* MgZn3O4 (space group Pm, no. 6), at 4 GPa: PBE+D3(BJ) volume per atom 11.9 Å^3/atom